Computed values

Meep, on r2SCAN run on ZnNiSb (F-43m, #216) finished: extinction ratio of the wire-grid polariser at a wavelength of 248 nm = 29.3 dB, WGP transmission T (λ = 248 nm) = 47 %